Q: What does DFT-PBE give for Zn6STe5 in Cm (+1% biaxial strain in the (010) plane)?
A: The lattice constant a is 16.02 Å, the lattice constant b is 4.245 Å, the lattice constant c is 10.28 Å, the density is 5.251 g/cm³, the mean distance to the nearest neighbour is 2.575 Å and the shortest distance from Te to its first shell of neighbours is 2.630 Å.

Task: estimate the DFT-PBEsol result for yttrium scandium nitride (YSc5N6) in P-3m1 (+2.4% biaxial strain in the (0001) plane).
Answer: lattice constant a 3.286 Å, lattice constant c 15.55 Å, density 4.541 g/cm³, mean distance to the nearest neighbour 2.290 Å, shortest distance from N to its first shell of neighbours 2.281 Å and longest distance from N to its first shell of neighbours 2.375 Å